Computed values

formula  space group  system  method  remark  result
pristine Al(111)  -  B atom (bonded to 3 Cl, and to Al of the surface) of intact adsorbed BCl3, adsorption density 0.91 nm⁻²  r2SCAN ΔSCF on r2SCAN+rVV10 geometries  not checked against measurements  core-level B 1s binding-energy shift (relative to B bonded to 3 Cl in gaseous BCl3, after adding the adsorbate-free surface's work function) -4.88 eV; initial-state part of the B 1s shift (relative to B bonded to 3 Cl in gaseous BCl3, after adding the adsorbate-free surface's work function) -1.64 eV; final-state (screening) part of the B 1s shift (relative to B bonded to 3 Cl in gaseous BCl3, after adding the adsorbate-free surface's work function) -3.24 eV
non-crystalline In–Ga–Zn oxide with [In]:[Ga]:[Zn] = 1:1:4  -  O atom (bonded to 2 In and 2 Zn; to 3 In and 1 Zn without the defect; 3.48 Å from the defect) at an O vacancy (charge 0; the missing O was bonded to 1 In, 1 Ga and 1 Zn; nearest metals In at 1.1 Å, Zn at 1.8 Å, Ga at 2.9 Å, Zn at 3.1 Å and Zn at 3.3 Å)  HSE06 on r2SCAN geometries  such values missed their lab check; a learned potential made the glass  quadrupole coupling C_Q of ¹⁷O 1.79 MHz
non-crystalline In–Ga–Zn oxide with [In]:[Ga]:[Zn] = 1:2:1  -  defect-free  LAK ΔSCF on r2SCAN geometries  such values missed their lab check; a learned potential made the glass  change in the mean binding-energy difference O 1s less In 3d (relative to crystalline In2O3, highest of 4 quenched samples) 0.21 eV; scatter (1σ) of the change in the mean binding-energy difference O 1s less In 3d (over 4 quenched samples) 0.07 eV; change in the mean binding-energy difference O 1s less Zn 2p (relative to crystalline ZnO, mean over 4 quenched samples) -0.22 eV; change in the mean binding-energy difference O 1s less Zn 2p (relative to crystalline ZnO, lowest of 4 quenched samples) -0.37 eV; change in the mean binding-energy difference O 1s less Zn 2p (relative to crystalline ZnO, highest of 4 quenched samples) -0.14 eV; scatter (1σ) of the change in the mean binding-energy difference O 1s less Zn 2p (over 4 quenched samples) 0.1 eV
HfSiO4  I41/amd  vacancy of Si, charge -3, spin 1/2, about Cs symmetry, nucleus: Si with 4 O at 1.62 to 1.63 Å, 3.73 Å from the atom with the most spin  DD-PBE0 on HSE06 geometries  this charge is never the stable one; the isotropic part lacks core polarization  isotropic ²⁹Si hyperfine coupling a -25.8 MHz; axial ²⁹Si hyperfine coupling b (A∥ = a + 2b) -2.77 MHz
thermal ALD of NiSi films on a (111)-oriented, Ni/Si-terminated NiSi substrate by successive exposures to Ni(1,4-diisopropyl-1,4-diazabutadiene)2 and Si₃H₈  -  doses: 10 Pa for 2 s then 100 Pa for 10 s, with 5 s purges, iPr-dad: 1,4-diisopropyl-1,4-diazabutadiene  a mean-field microkinetic model on RPBE//rev-vdW-DF2 (worse than guessing on published processes)  this model missed its lab check; growth from the precursor alone may be false; the model has no sink for the precursor's carbon, so any that stays limits growth; no growth of NiSi; that may be false, as this functional puts deposition too far uphill; not yet steady  net Ni growth per cycle (100 °C) 0.00 atoms/nm²; net Si growth per cycle (100 °C) 0.00 atoms/nm²; net Ni growth per cycle (200 °C) 0.00 atoms/nm²; net Si growth per cycle (200 °C) 0.00 atoms/nm²
InGaZnO₄ quenched into the amorphous state at 270 K ps⁻¹  -  O atom (bonded to 1 In and 3 Zn; 3.84 Å from the defect) at interstitial H (charge +1; as a hydroxyl; nearest metals Zn at 2.5 Å, Ga at 2.6 Å, In at 2.6 Å, Zn at 2.9 Å and In at 3.1 Å)  LAK on r2SCAN geometries  such values missed their lab check; a learned potential made the glass  quadrupole coupling C_Q of ¹⁷O -1.73 MHz
substrate-free film of 4 cation layers cut parallel to (101̄0) from a wurtzite-type GaN crystal (P63mc)  -  nothing adsorbed on either face  one-shot HSE06 on r2SCAN+rVV10 orbitals and geometries  not checked against measurements  surface energy (mean of both faces) 1.79 J/m2; energy relative to the bulk wurtzite (P63mc) phase 460.7 meV per cation
non-crystalline In–Ga–Zn oxide with [In]:[Ga]:[Zn] = 1:3:2  -  O atom (bonded to 1 In and 2 Ga; 3.39 Å from the defect) at an O vacancy holding one H (charge -1; as H on metal; the missing O was bonded to 2 In, 1 Ga and 1 Zn; nearest metals Ga at 1.8 Å, In at 1.9 Å, Zn at 2.6 Å, In at 3.0 Å and Ga at 3.6 Å)  HSE06 on r2SCAN geometries  such values missed their lab check; a learned potential made the glass; it may ionize in a larger cell; metals trap two of the electrons, and in HSE06 such forms are almost never as stable as charge +1  quadrupole coupling C_Q of ¹⁷O 4.91 MHz
O-deficient Ca-doped monoclinic ZrO₂ (P21/c), 3.12% of cations replaced by Ca, 1.56% of O sites vacant to balance the dopant and 1.56% more vacant and uncompensated  -  zero external stress, random alloy modelled by one Zr₃₁CaO₆₂ SQS  r²SCAN  not checked against measurements  energy relative to the polar Pca21 phase -37.9 meV per formula unit
Mn_5 cluster on 1L-MoS₂  -  lowest-energy geometry found, no chemical reaction with the support  r2SCAN+rVV10  this method missed its lab check; rests on an intact structure that is metastable against reacting with the surface  energy to detach one atom as an isolated adatom 1.15 eV; energy to split into adsorbed clusters of 3 and 2 atoms 1.55 eV
a parallel bilayer of InSe in AbbA AbbA stacking  -  under a vertical pressure of 4 GPa, sites lettered from the bottom, anions in capitals  HSE06-D3(BJ) on r2SCAN+rVV10 geometries  not checked against measurements; sensitive to the layer spacing, which this method didn't relax  energy (enthalpy) relative to AbbA BccB stacking 397.49 meV per unit cell
cyclic adsorbate cyclo[C(CCO)CCHCHCH] on a Rh(211) slab  -  -  rev-vdW-DF2  this method missed its lab check  formation energy (against H2O(g), CH4(g) and H2(g)) 7.25 eV
interstitial O at the asymmetric 52.2° grain boundary (3 -4 0)/(2 -11 10) (Σ75) in fcc Ir  -  site ranked 3 of 132 from the most stable by a learned potential, 0.9 solute atoms per nm²  GGA-PBEsol  not checked against measurements  segregation energy from its most stable site in bulk Ir (negative if bound) -1.82 eV
bond scission of adsorbed Co(C₂H₅)Cl that gives Co(C₂H₄)Cl* and H* on cobalt (0001)  -  -  RPBE//rev-vdW-DF2  -  activation barrier from the adsorbed reactant 0.80 eV
one Li atom on free-standing monolayer 1T-SnS2 with one S vacancy in the upper face  -  where it lands from below  r2SCAN+rVV10  -  Bader charge of Li 0.91 e; Hirshfeld moment of Li 0.01 μB; net spin moment 1 μB; shortest Li-S distance 2.37 Å
amorphous SiO2 with 4.1 OH per nm²  -  tricarbonyl(trimethylenemethane)ruthenium adsorbed on a full inhibitor layer of HCOOH (bound by HCOOH + OH* → CHO2* + H2O; 4.1 per nm²), less one molecule per cell,, 1.45 nm² cell  ωB97M-V//r2SCAN+rVV10  not checked against measurements; one patch of a glass that a learned potential made; the slab has a lower form  molecular adsorption energy (negative if bound) -0.63 eV